DFT results

## CsCuCl2 (R-3m)
r²SCAN+rVV10 results
energy separation between the two highest valence bands: 0.00 eV

## Au4Al3Sn (Pmm2, #25)
r2SCAN results
average volume of gold atoms by Bader partitioning: 25.5 Å^3
average volume of aluminum atoms by Bader partitioning: 8.5 Å^3
average volume of tin atoms by Bader partitioning: 18.1 Å^3

## K6AmO6 (R-3, #148)
r2SCAN results
average volume of potassium atoms by Bader partitioning: 19.9 Å^3
average volume of americium atoms by Bader partitioning: 14.2 Å^3
average volume of oxygen atoms by Bader partitioning: 17.3 Å^3

## Pr2TeS2 (P-3m1)
r²SCAN+rVV10 results
hole eff. mass (ab plane): 0.69 m_0
hole effective mass along c: 0.47 m_0

## VTc2O9 (Cmc21, #36)
r²SCAN+rVV10 results
net magnetization: 0.00 μB/atom

## K4GeBr6 (P4/mnc, #128)
r²SCAN+rVV10 results
calculated smallest direct gap: 3.48 eV

## Pd2NiGa (Fm-3m)
r2SCAN results
wavelength at the reflectance minimum: 620 nm
minimum reflectance of the dip: 43 %

## Co2PtSe4 (Fd-3m, #227)
r2SCAN results
volume-normalised absorption cross-section of a small spherical particle in water over 400–700 nm: 17 μm²/μm³
volume-normalised absorption cross-section of a small spherical particle in water over 700–1350 nm: 6.3 μm²/μm³